P4O6 (P2_1/m) by derived from HSE06, and from the study of self-trapping (r2SCAN+rVV10, with the carrier's self-interaction removed), with any spin-orbit correction => calculated bandgap with any SOC correction, minus the depth of the hole polaron level 2.52 eV
YS2 (C2/m) by derived from HSE06, and from the study of self-trapping (r2SCAN, with the carrier's self-interaction removed), with any spin-orbit correction => calculated bandgap with any SOC correction, minus the depth of the hole polaron level 2.17 eV
Ta7BiO19 (P-6c2) by derived from HSE06, and from the study of self-trapping (r2SCAN, with the carrier's self-interaction removed), with any spin-orbit correction => calculated bandgap with any SOC correction, minus the depth of the hole polaron level 2.25 eV
TiLi4O4 (Cmcm) by derived from HSE06, and from the study of self-trapping (r2SCAN, with the carrier's self-interaction removed), with any spin-orbit correction => calculated bandgap with any SOC correction, minus the depth of the hole polaron level 4.75 eV
KInC4N4 (I4_1/a) by derived from HSE06, and from the study of self-trapping (r2SCAN, with the carrier's self-interaction removed), with any spin-orbit correction => calculated bandgap with any SOC correction, minus the depth of the hole polaron level 1.58 eV
CsSH (P2_1/m) by derived from HSE06, and from the study of self-trapping (r2SCAN+rVV10, with the carrier's self-interaction removed), with any spin-orbit correction => calculated bandgap with any SOC correction, minus the depth of the hole polaron level 1.77 eV
AlMg2CuS4 (I-42m) by derived from HSE06, and from the study of self-trapping (r2SCAN, with the carrier's self-interaction removed), with any spin-orbit correction => calculated bandgap with any SOC correction, minus the depth of the hole polaron level 3.07 eV
Y3GaO6 (Cmc21) by derived from HSE06, and from the study of self-trapping (r2SCAN, with the carrier's self-interaction removed), with any spin-orbit correction => calculated bandgap with any SOC correction, minus the depth of the hole polaron level 3.57 eV
SrSeO4 (P21/c) by derived from HSE06, and from the study of self-trapping (r2SCAN, with the carrier's self-interaction removed), with any spin-orbit correction => calculated bandgap with any SOC correction, minus the depth of the hole polaron level 3.36 eV
β-Si3N4 by derived from HSE06, and from the study of self-trapping (r2SCAN, with the carrier's self-interaction removed), with any spin-orbit correction => calculated bandgap with any SOC correction, minus the depth of the hole polaron level 4.92 eV
C6H9AsO6 (R3c) by derived from HSE06, and from the study of self-trapping (r2SCAN+rVV10, with the carrier's self-interaction removed), with any spin-orbit correction => calculated bandgap with any SOC correction, minus the depth of the hole polaron level 4.40 eV
Ta7LaO19 (P-6c2) by derived from HSE06, and from the study of self-trapping (r2SCAN, with the carrier's self-interaction removed), with any spin-orbit correction => calculated bandgap with any SOC correction, minus the depth of the hole polaron level 2.72 eV